Computed values

half-Heusler ScPtBi was studied in r2SCAN, where its polycrystalline shear modulus in the Voigt-Reuss-Hill approximation equals 47.35 GPa, its modulus of elasticity (Hill average) equals 124.1 GPa, its second-order elastic constant C11 equals 165.0 GPa, its second-order elastic constant C12 equals 81.28 GPa, its second-order elastic constant C44 equals 51.42 GPa and its νH equals 0.310.
Within PBEsol, ordered MgS0.6Se0.4 (space group I-4m2, no. 119) is found to have a polycrystalline shear modulus in the Voigt-Reuss-Hill approximation of 16.66 GPa, a modulus of elasticity (Hill average) of 45.27 GPa, a second-order elastic constant C11 of 82.08 GPa, a second-order elastic constant C12 of 31.52 GPa and a second-order elastic constant C13 of 47.47 GPa.
Within PBEsol, ordered Ga0.6Al0.4As0.2Sb0.8 (space group Imm2, no. 44) is found to have a polycrystalline shear modulus in the Voigt-Reuss-Hill approximation of 31.85 GPa, a modulus of elasticity (Hill average) of 80.17 GPa, a νH of 0.259, an empirically estimated Vickers hardness of 4.809 GPa and a vL (polycrystal) of 4.433 km/s.
Within MACE-MPA-0 (machine-learned potential), Hf3VN4 (space group P-6m2, no. 187) is found to have a polycrystalline shear modulus in the Voigt-Reuss-Hill approximation of 133.9 GPa, a modulus of elasticity (Hill average) of 338.7 GPa, a second-order elastic constant C11 of 433.9 GPa, a second-order elastic constant C12 of 142.3 GPa, a second-order elastic constant C13 of 130.4 GPa and a second-order elastic constant C33 of 487.1 GPa.